r2SCAN+rVV10 gives GeH4 on clean InP(110) (associative (non-dissociative) adsorption at 0.68 nm⁻²) a length of the shortest adsorbate-to-surface H-In bond of 2.30 Å and a maximum change in Ge–H bond length upon adsorption of 0.029 Å.
binary-encounter-Bethe (BEB) theory on G0W0 levels//ωB97X-D3(BJ) gives gaseous GeH2(OH) (name: dihydrido(hydroxo)germanium) (remark: this method missed its lab check) a maximum of the total ionization cross section σ_ion(E) for electron collisions of 6.36 Å².
DFT-HSE06 gives the complex formed by chlorine substituting for carbon and vanadium substituting for silicon in 4H-silicon carbide (4H polytype, charge +1, spin 3/2, on the quasi-cubic site of C and the quasi-cubic site of Si, about Cs symmetry, nucleus: Si with 4 C at 1.85 to 1.93 Å, 2.69 Å from the atom with the most spin) a spin density integrated over the atom's Voronoi cell of 0.016 electrons, a s-projected spin magnetization within the atom's PAW sphere of 0.003 electrons and a N_d↑ − N_d↓ in the atom's PAW sphere of 0.006 electrons.
detailed balance with unit sticking on optB88-vdW//rev-vdW-DF2 gives CH3CH(CH3)CH3 adsorbed on Al/Ru-terminated RuAl(110) (remark: the same calculation in rev-vdW-DF2 missed its lab check on binding energies) a common logarithm of the desorption rate coefficient k_des in s⁻¹ at 200 °C of 8.9, a common logarithm of the desorption rate coefficient k_des in s⁻¹ at 300 °C of 10.0 and a common logarithm of the desorption rate coefficient k_des in s⁻¹ at 400 °C of 10.7.
PBEsol on r2SCAN+rVV10 geometries predicts that an M-phase (P21/c) Hf0.5Zr0.5O2 (001) film with 6 layers of metal ions and vacuum on both sides (Hf and Zr in alternate planes, 2×1 cell, bare, doped with 1 Mg for Hf and 1 O vacancy per 53 Å² cell, dopants in the second cation layer at the face with the lower vacuum level before doping) (remark: not checked against measurements) has a ΔE_sol for host + rock-salt MgO → Mg-doped host + monoclinic HfO2 of 0.720 eV per Mg and a vacuum-level offset relative to its undoped value (high-E_vac face minus low-E_vac face, labelled prior to doping) of -0.42 eV.
vdW-DF2 gives MoOCl4 adsorbed on bare CoSi2(111), ending in a Si-Co-Si trilayer (coverage 0.91 per nm², intact) (remark: not checked against measurements; partly dissociated, with a bond stretched by over 18%; at best metastable, as a reacted form is lower in r2SCAN+rVV10) an adsorption energy, defined as E(adsorbate/surface) − E(surface) − E(free adsorbate) of -1.68 eV.
harmonic transition-state theory on rev-vdW-DF2 gives the reaction CH3CH(CH3)OH* → CH3C(CH3)OH* + H* on Ru(0001) precovered with 1.9 (MeCp) per nm² (1.59 nm² cell) (remark: this method missed its lab check on clean surfaces' barriers; may be too fast, as any rise to the separated fragments isn't counted) a log10 of the forward rate constant in s⁻¹ at 200 °C of 4.0, a log10 of the forward rate constant in s⁻¹ at 300 °C of 5.5 and a log10 of the forward rate constant in s⁻¹ at 400 °C of 6.6.
rev-vdW-DF2 predicts that AlCpI2 adsorbed on Al-terminated Ni2Al3(10-11) (remark: this method missed its lab check; an adsorbate's ring lies on the surface, and has nearly left its metal; some starts fell apart, so it may be short-lived) has an energy of adsorption (negative = exothermic) of -2.82 eV and a ΔE_form (ref. Al(s), CH4(g), HI(g), H2(g)) of 1.06 eV.